First-principles data

Compound	Space group	Case	Method	Calculated smallest direct gap [eV]
TiPt2S2Se4	Cm	same cell size and shape as ZrPt2S2Se4	r2SCAN+SOC	0.722
CsNaSe	P-6m2	-	MS-B86bl	2.253